r2SCAN ΔSCF run on amorphous InGaO_x (In/Ga = 3/1), In atom (neighbours O at 2.08, 2.13, 2.17, 2.19, 2.42 and 2.44 Å; nearest metal In at 3.27 Å; 2.18 Å from the defect) at an O vacancy (charge +2; the missing O was bonded to 4 In; nearest metals In at 2.1 Å, In at 2.2 Å, In at 2.4 Å, In at 2.6 Å and In at 3.5 Å) (remark: not checked against measurements; a learned potential made the glass; the structure isn't a minimum in HSE06; without the cell's charged background, about 0.2 eV higher per unit of positive charge) finished: XPS chemical shift ΔE_b of the In 3d level relative to its mean in the defect-free film = 0.35 eV
HSE06 ΔSCF on r2SCAN geometries run on amorphous In-Ga-Zn-O (In:Ga:Zn = 2:1:3), metal atom (of those within 4 Å) whose 1s level changes most at interstitial H (charge +1) (remark: not checked against measurements; a learned potential made the glass; without the cell's charged background, about 0.2 eV higher per unit of positive charge; some sites include a lasting rearrangement of the glass) finished: mean In 3d core-level binding-energy shift over the 6 sites bonded to 5 O (relative to the In mean in the defect-free film) = 0.32 eV, mean In 3d core-level binding-energy shift over the 5 sites bonded to 6 O (relative to the In mean in the defect-free film) = 0.04 eV
r2SCAN ΔSCF run on amorphous InZnO_x (In/Zn = 2/1), In atom (neighbours O at 2.01, 2.12, 2.34, 2.46 and 2.57 Å; H at 1.73 Å; nearest metal Zn at 3.09 Å; 1.73 Å from the defect) at interstitial H (charge -1; as H on metal; nearest metals In at 1.7 Å, Zn at 1.8 Å, In at 2.1 Å, In at 3.3 Å and In at 3.4 Å) (remark: not checked against measurements; a learned potential made the glass; usually not the lowest form at this charge; without the cell's charged background, about 0.2 eV higher per unit of positive charge) finished: XPS chemical shift ΔE_b of the In 3d level relative to its mean in the defect-free film = -0.11 eV
r2SCAN ΔSCF run on amorphous In-Ga-Zn-O (In:Ga:Zn = 1:4:1), In atom (neighbours O at 2.04, 2.09, 2.18, 2.19 and 2.33 Å; nearest metal Zn at 3.15 Å; 2.38 Å from the defect) at an O vacancy (charge +2; the missing O was bonded to 1 In, 1 Ga and 1 Zn; nearest metals Zn at 2.2 Å, In at 2.4 Å, Ga at 2.7 Å, Ga at 3.2 Å and Ga at 3.8 Å) (remark: not checked against measurements; a learned potential made the glass; without the cell's charged background, about 0.2 eV higher per unit of positive charge) finished: XPS chemical shift ΔE_b of the In 3d level relative to its mean in the defect-free film = 0.70 eV
r2SCAN ΔSCF run on amorphous In-Ga-Zn oxide (In:Ga:Zn = 1:3:2), nearest metal to an H on metal at interstitial H (charge -1) (remark: not checked against measurements; a learned potential made the glass; without the cell's charged background, about 0.2 eV higher per unit of positive charge; some sites include a lasting rearrangement of the glass; most sites probably have a lower form) finished: lowest shift in In 3d core-electron binding energy (ΔCEBE) among 5 indium sites, measured from the indium mean in the defect-free film = -0.56 eV, highest In 3d core-level shift among 5 In sites, relative to the mean In 3d binding energy of the defect-free film = 0.19 eV
LAK ΔSCF on r2SCAN geometries run on amorphous In-Ga-Zn-O (In:Ga:Zn = 1:1:4), In atom (neighbours O at 2.02, 2.05, 2.09 and 2.12 Å; nearest metal Zn at 3.06 Å; 2.63 Å from the defect) at an O vacancy (charge +2; the missing O was bonded to 1 In, 1 Ga and 2 Zn; nearest metals Zn at 2.6 Å, In at 2.6 Å, Ga at 2.7 Å, Zn at 2.8 Å and Ga at 3.2 Å) (remark: not checked against measurements; a learned potential made the glass; without the cell's charged background, about 0.2 eV higher per unit of positive charge) finished: XPS chemical shift ΔE_b of the In 3d level relative to its mean in the defect-free film = 0.58 eV
HSE06 ΔSCF on r2SCAN geometries run on a-InGaZnO4 model prepared by cooling at 270 K/ps, In atom (with a share of the trapped electrons; neighbours O at 2.08, 2.10 and 2.23 Å; nearest metal Zn at 2.66 Å; 1.57 Å from the defect) at an O vacancy with one H 3.5 Å away (charge -1; as H on metal; the missing O was bonded to 1 In and 3 Zn; the metals nearest to the vacant site are In at 1.6 Å, In at 1.8 Å, Zn at 2.0 Å, Zn at 3.6 Å and In at 3.9 Å) (remark: not checked against measurements; a learned potential made the glass; metals trap two of the electrons, and in HSE06 such forms are almost never as stable as charge +1; includes a lasting rearrangement of the glass; without the cell's charged background, about 0.2 eV higher per unit of positive charge) finished: XPS chemical shift ΔE_b of the In 3d level relative to its mean in the defect-free film = 0.46 eV
r2SCAN ΔSCF on HSE06 geometries run on a-HfO2 on a-In3GaZn2O8, In atom (bonded to 3 O at 2.15 to 2.45 Å; 1.6 Å from the defect's centre; 0.5 Å into the amorphous In3GaZn2O8 from the interface) at an O vacancy (charge 0; 0.7 Å into the amorphous In3GaZn2O8 from the interface) in a stack (remark: atoms' shifts narrowly missed their lab check; one small model of the interface) finished: XPS binding-energy shift of In 3d from the same atom's defect-free value = -0.56 eV
HSE06 ΔSCF on r2SCAN geometries run on amorphous In-Ga-Zn-O (In:Ga:Zn = 3:1:1), In atom (neighbours O at 2.10, 2.12, 2.22, 2.29 and 2.33 Å; H at 1.90 Å; nearest metal In at 3.25 Å; 1.9 Å from the defect) at interstitial H (charge -1; as H on metal; nearest metals In at 1.9 Å, In at 2.0 Å, Zn at 2.7 Å, Ga at 2.9 Å and In at 3.4 Å) (remark: not checked against measurements; a learned potential made the glass; usually not the lowest form at this charge; without the cell's charged background, about 0.2 eV higher per unit of positive charge) finished: XPS chemical shift ΔE_b of the In 3d level relative to its mean in the defect-free film = -0.32 eV
HSE06 ΔSCF on r2SCAN geometries run on amorphous In-Ga-Zn-O (In:Ga:Zn = 4:1:1), In atom (neighbours O at 2.14, 2.21, 2.21, 2.21, 2.28 and 2.29 Å; nearest metal Ga at 3.05 Å; 3.4 Å from the defect) at interstitial H (charge +1; as a hydroxyl; nearest metals Zn at 2.3 Å, Ga at 2.5 Å, In at 2.6 Å, In at 3.4 Å and In at 3.4 Å) (remark: not checked against measurements; a learned potential made the glass; includes a lasting rearrangement of the glass; without the cell's charged background, about 0.2 eV higher per unit of positive charge) finished: XPS chemical shift ΔE_b of the In 3d level relative to its mean in the defect-free film = 0.10 eV
r2SCAN ΔSCF run on amorphous InGaO_x (In/Ga = 2/1), In atom (neighbours O at 2.09, 2.16, 2.16, 2.30 and 2.33 Å; H at 1.80 Å; nearest metal Ga at 3.06 Å; 1.8 Å from the defect) at an O vacancy holding one H (charge -1; as H on metal; the missing O was bonded to 2 In and 2 Ga; nearest metals In at 1.9 Å, Ga at 2.1 Å, In at 2.2 Å, Ga at 2.3 Å and Ga at 3.4 Å) (remark: not checked against measurements; a learned potential made the glass; it may ionize in a larger cell; metals trap two of the electrons, and in HSE06 such forms are almost never as stable as charge +1; includes a lasting rearrangement of the glass; without the cell's charged background, about 0.2 eV higher per unit of positive charge) finished: XPS chemical shift ΔE_b of the In 3d level relative to its mean in the defect-free film = -0.48 eV
r2SCAN ΔSCF on HSE06 geometries run on a-Al2O3 on a-InGaZn4O7, In atom (bonded to 6 O at 2.12 to 2.47 Å; bonded to the added O; 0.5 Å into the amorphous InGaZn4O7 from the interface) at interstitial O (charge -2; 0.3 Å into the amorphous Al2O3 from the interface) in a stack (remark: atoms' shifts narrowly missed their lab check; one small model of the interface; includes a wider rearrangement of the stack; atoms move off their sites) finished: XPS binding-energy shift of In 3d from the same atom's defect-free value = -0.27 eV
HSE06 ΔSCF on r2SCAN geometries run on amorphous In-Ga-Zn-O (In:Ga:Zn = 1:1:2), In atom (with a share of the trapped electrons; neighbours O at 2.12, 2.18 and 2.50 Å; nearest metal Zn at 2.68 Å; 3.03 Å from the defect) at an O vacancy holding one H (charge -1; as H on metal; the missing O was bonded to 2 In and 2 Zn; nearest metals Zn at 1.9 Å, In at 2.1 Å, Zn at 2.7 Å, In at 3.0 Å and Ga at 3.2 Å) (remark: not checked against measurements; a learned potential made the glass; metals trap two of the electrons, and in HSE06 such forms are almost never as stable as charge +1; without the cell's charged background, about 0.2 eV higher per unit of positive charge) finished: XPS chemical shift ΔE_b of the In 3d level relative to its mean in the defect-free film = 0.09 eV
LAK ΔSCF on r2SCAN geometries run on amorphous InZnO_x (In/Zn = 1/5), In atom (with a share of the trapped electrons; neighbours O at 2.08, 2.16 and 2.24 Å; nearest metal Zn at 2.68 Å; 1.25 Å from the defect) at an O vacancy (charge 0; the missing O was bonded to 2 In and 2 Zn; nearest metals In at 1.2 Å, Zn at 2.0 Å, In at 2.5 Å, Zn at 2.7 Å and Zn at 3.6 Å) (remark: not checked against measurements; a learned potential made the glass) finished: XPS chemical shift ΔE_b of the In 3d level relative to its mean in the defect-free film = -0.31 eV
r2SCAN ΔSCF run on amorphous In-Zn oxide (In:Zn = 5:1), In atom (neighbours O at 2.10, 2.15, 2.21 and 2.25 Å; H at 1.83 Å; nearest metal In at 3.53 Å; 1.83 Å from the defect) at an O vacancy holding two H (charge 0; as two H on metals; the missing O was bonded to 3 In; nearest metals In at 2.0 Å, In at 2.1 Å, In at 2.2 Å, In at 3.3 Å and Zn at 3.3 Å) (remark: not checked against measurements; a learned potential made the glass) finished: XPS chemical shift ΔE_b of the In 3d level relative to its mean in the defect-free film = 0.10 eV
PBEsol ΔSCF on HSE06 geometries run on model 2 of an amorphous SiO2 film on amorphous InGaZnO4, In atom (bonded to 5 O at 2.05 to 2.23 Å and 1 F at 2.20 Å; bonded to the added F; 2.6 Å into the amorphous InGaZnO4 from the interface) at an O vacancy with added F (charge +1; 3.5 Å into the amorphous InGaZnO4 from the interface) in a stack (remark: atoms' shifts narrowly missed their lab check; one small model of the interface) finished: In 3d CLS vs. mean BE inside defect-free a-InGaZnO4 = 0.65 eV, initial-state In 3d CLS vs. the mean line of the defect-free a-InGaZnO4 interior = 0.57 eV, final-state term in ΔE_B(In 3d), taking the interior mean of the defect-free amorphous InGaZnO4 as zero = 0.08 eV
LAK ΔSCF on r2SCAN geometries run on am-In2O3, In atom (with a share of the trapped electrons; neighbours O at 2.14, 2.22, 2.22 and 2.29 Å; nearest metal In at 3.04 Å; 1.91 Å from the defect) at an O vacancy (charge 0; the missing O was bonded to 4 In; nearest metals In at 1.9 Å, In at 2.0 Å, In at 2.4 Å, In at 2.5 Å and In at 3.6 Å) (remark: not checked against measurements; a learned potential made the glass; it may ionize in a larger cell) finished: XPS chemical shift ΔE_b of the In 3d level relative to its mean in the defect-free film = -0.33 eV
LAK ΔSCF on r2SCAN geometries run on amorphous In-Ga-Zn-O (In:Ga:Zn = 5:1:6), In atom (with a share of the trapped electrons; neighbours O at 2.09, 2.10 and 2.17 Å; nearest metal Zn at 2.82 Å; 4.02 Å from the defect) at interstitial H (charge -1; as a hydroxyl; nearest metals Zn at 2.2 Å, Zn at 2.4 Å, In at 2.5 Å, Zn at 2.7 Å and In at 2.7 Å) (remark: not checked against measurements; a learned potential made the glass; it may ionize in a larger cell; metals trap two of the electrons, and in HSE06 such forms are almost never as stable as charge +1; without the cell's charged background, about 0.2 eV higher per unit of positive charge) finished: XPS chemical shift ΔE_b of the In 3d level relative to its mean in the defect-free film = -0.66 eV
LAK ΔSCF on r2SCAN geometries run on amorphous In-Ga-Zn-O (In:Ga:Zn = 1:3:6), metal with a share of the trapped electrons at an O vacancy (charge 0) (remark: not checked against measurements; a learned potential made the glass; some sites may ionize in a larger cell) finished: average In 3d binding energy shift for 5 sites occupied by In, with respect to the In average in the defect-free film = -0.29 eV, lowest shift in In 3d core-electron binding energy (ΔCEBE) among 5 indium sites, measured from the indium mean in the defect-free film = -0.72 eV, highest In 3d core-level shift among 5 In sites, relative to the mean In 3d binding energy of the defect-free film = 0.15 eV, 1σ spread of the In 3d core-level binding-energy shift over 5 sites where that atom is In = 0.36 eV
LAK ΔSCF on r2SCAN geometries run on amorphous In-Ga-Zn-O (In:Ga:Zn = 2:3:1), In atom (with a share of the trapped electrons; neighbours O at 2.12, 2.22, 2.30 and 2.40 Å; nearest metal Ga at 2.75 Å; 1.8 Å from the defect) at an O vacancy (charge 0; the missing O was bonded to 1 In, 1 Ga and 1 Zn; nearest metals In at 1.8 Å, Ga at 2.0 Å, Zn at 2.2 Å, In at 3.3 Å and In at 3.5 Å) (remark: not checked against measurements; a learned potential made the glass; includes a lasting rearrangement of the glass) finished: XPS chemical shift ΔE_b of the In 3d level relative to its mean in the defect-free film = 0.12 eV
LAK ΔSCF on r2SCAN geometries run on amorphous In-Ga-Zn-O (In:Ga:Zn = 2:2:1), In atom (with a share of the trapped electrons; neighbours O at 2.07, 2.26, 2.37 and 2.56 Å; nearest metal In at 2.82 Å; 3.34 Å from the defect) at interstitial H (charge -1; as a hydroxyl; nearest metals In at 2.6 Å, Ga at 2.7 Å, In at 2.8 Å, Ga at 2.8 Å and In at 2.8 Å) (remark: not checked against measurements; a learned potential made the glass; metals trap two of the electrons, and in HSE06 such forms are almost never as stable as charge +1; includes a lasting rearrangement of the glass; without the cell's charged background, about 0.2 eV higher per unit of positive charge) finished: XPS chemical shift ΔE_b of the In 3d level relative to its mean in the defect-free film = -0.46 eV
HSE06 ΔSCF on r2SCAN geometries run on amorphous InZnO_x (In/Zn = 1/2), In atom (with a share of the trapped electrons; neighbours O at 2.13, 2.18, 2.26 and 2.29 Å; nearest metal In at 3.02 Å; 2.2 Å from the defect) at an O vacancy holding one H (charge -1; as H on metal; the missing O was bonded to 3 In and 1 Zn; nearest metals In at 2.2 Å, In at 2.2 Å, Zn at 2.3 Å, In at 2.3 Å and In at 3.1 Å) (remark: not checked against measurements; a learned potential made the glass; it may ionize in a larger cell; metals trap two of the electrons, and in HSE06 such forms are almost never as stable as charge +1; without the cell's charged background, about 0.2 eV higher per unit of positive charge) finished: XPS chemical shift ΔE_b of the In 3d level relative to its mean in the defect-free film = -0.86 eV
HSE06 ΔSCF on r2SCAN geometries run on amorphous InZnO_x (In/Zn = 1/1), In atom (neighbours O at 2.06, 2.07, 2.16, 2.23 and 2.31 Å; nearest metal Zn at 3.20 Å; 3.67 Å from the defect) at an O vacancy (charge +2; the missing O was bonded to 2 In and 2 Zn; nearest metals Zn at 2.1 Å, Zn at 2.2 Å, In at 2.3 Å, In at 2.8 Å and In at 3.3 Å) (remark: not checked against measurements; a learned potential made the glass; without the cell's charged background, about 0.2 eV higher per unit of positive charge) finished: XPS chemical shift ΔE_b of the In 3d level relative to its mean in the defect-free film = 0.66 eV
LAK ΔSCF on r2SCAN geometries run on amorphous In-Ga-Zn-O (In:Ga:Zn = 3:2:1), In atom (neighbours O at 2.08, 2.10, 2.26, 2.30 and 2.61 Å; H at 1.83 Å; nearest metal In at 3.44 Å; 1.83 Å from the defect) at interstitial H (charge -1; as H on metal; nearest metals In at 1.8 Å, In at 1.9 Å, Zn at 3.0 Å, In at 3.2 Å and Ga at 3.2 Å) (remark: not checked against measurements; a learned potential made the glass; usually not the lowest form at this charge; includes a lasting rearrangement of the glass; without the cell's charged background, about 0.2 eV higher per unit of positive charge) finished: XPS chemical shift ΔE_b of the In 3d level relative to its mean in the defect-free film = 0.09 eV